Simulation summary

Formula	Space group	Case	Theory	Mean nearest-neighbor separation [Å]	Film thickness measured between the outermost atomic centers [Å]	Shortest interatomic distance d_min [Å]
orthorhombic barium silver tin selenide (BaAg₂SnSe₄)	I222, #23	(001) surface, 8.6 Å thick film	DFT-PBE	2.663	7.376	2.507
BaBiO2Cl	Cmcm	(100) surface, 8.7 Å film	DFT (LDA)	2.395	8.547	2.063